Ti-site Sn (SnTi) in 1T-titanium disulphide in P-3m1 (1-in-9 replacement) was studied in optB86b-vdW, where its computed HOMO-LUMO energy gap ΔE_HL equals 0.000 eV. Within SCAN+rVV10, neutral Li in an interstitial position (Li_i) in Ga8N3P3Sb2 in Pm (32-atom host supercell) is found to have a computed HOMO-LUMO energy gap ΔE_HL of 0.000 eV. Within DSH, a neutral Al antisite on the As site (AlAs) in ordered Ga0.5Al0.5P0.75As0.25 in Cmm2 (32-atom host supercell) (remark: doubtful: the k-mesh, or the interpolation on it, may be too coarse) is found to have a computed HOMO-LUMO energy gap ΔE_HL of 0.000 eV. Within PBE0@PBE, N substituting for O (site 1 of 6) in WMoO6 in Pm (1 in 24) is found to have a computed HOMO-LUMO energy gap ΔE_HL of 2.934 eV. A substitutional Bi atom (BiSe) in trigonal elemental selenium (1-in-27 replacement) was studied in PBEsol+D3(BJ), where its computed HOMO-LUMO energy gap ΔE_HL equals 0.000 eV. RaCo2F6 in P-31m was studied in HSEsol, where its computed HOMO-LUMO energy gap ΔE_HL equals 4.799 eV and its largest atomic spin magnetic moment equals 2.773 μ_B. A neutral Ag vacancy in Ag2ZnSnS2Te2 in Fmm2 (32-atom cell) was studied in PBEsol+D3(BJ), where its computed HOMO-LUMO energy gap ΔE_HL equals 0.000 eV. Within DFT-HSE06, S-site As (AsS) (next to 5 Pb and 1 Sn) in Pb4SnS5 in C2/m (1-in-15 replacement) is found to have a computed HOMO-LUMO energy gap ΔE_HL of 0.000 eV. Mg-site Ga (GaMg) (site 3 of 3) in ordered Mg0.375Cd0.25Zn0.375S in Pm (1-in-6 replacement) was studied in DFT-HSE06, where its computed HOMO-LUMO energy gap ΔE_HL equals 0.000 eV. Within HSE06+D3(BJ), TeAs2 in P-3m1 is found to have a computed HOMO-LUMO energy gap ΔE_HL of 0.000 eV. Within DFT-PBEsol, Pb2CdS2Se in I4/mmm is found to have a computed HOMO-LUMO energy gap ΔE_HL of 0.000 eV. Cu-site Au (AuCu) in copper(II) niobate in P-1 (1-in-4 replacement) was studied in HISS (remark: not the ground state), where its computed HOMO-LUMO energy gap ΔE_HL equals 2.924 eV, its cell spin magnetic moment equals 2 μ_B and its largest atomic spin magnetic moment equals 0.806 μ_B.